Calculated properties

r²SCAN+D3(BJ) run on 1T-titanium(IV) sulfide [P-3m1, #164], germanium dopant on a titanium site (GeTi), 1 of 9 replaced finished: lattice parameter a = 3.414 Å, lattice parameter c = 5.708 Å, avg. dopant–NN distance (6 neighbors) = 2.397 Å, per-atom volume change ΔV/V0 = 0.837 %